According to HSE12, SrS2 (I4/mcm) (at 4.5 GPa) has a computed lowest direct band-gap energy E_dir of 3.194 eV.
According to PET-OMAD-S (machine-learned potential), CrB-type NbB (remark: without LO-TO splitting) has a top zone-centre optical mode of 584 cm^-1.
According to r2SCAN, cubic Mn2CoAl (F-43m) ((110) biaxial strain, ε = -3%) (remark: doubtful: the run may have ended in a false, metastable or unconverged electronic or spin state) has a largest on-site spin moment of 3.618 μ_B.
At the r2SCAN level, NiAs-type TiSe (P63/mmc) (-2% biaxial strain in the (11-20) plane) (remark: without LO-TO splitting) shows a top zone-centre optical mode of 283 cm^-1.
According to r²SCAN+rVV10, Sn3S2Se4 (P-3m1) (+3% biaxial strain in the (0001) plane) has a total energy per atom referenced to zero strain of 18.12 meV per atom and an average in-plane stress (tensile positive) of 3.657 GPa.
According to PBEsol, tetragonal BeZn4S5 (I-4m2) ((001) biaxial strain, ε = -1.2%) has a cell volume per atom of 18 Å³ per atom.
According to PBEsol, orthorhombic ordered Sc0.5Al0.5N (Pmc21) (+1.5% [010] uniaxial strain) (remark: without LO-TO splitting) has a top zone-centre optical mode of 743 cm^-1.
At the HSE06 level, monoclinic TaNbWMo3 (Pm) (with the lattice vectors of TaNbWRu3) shows a computed bandgap of 0.0 eV.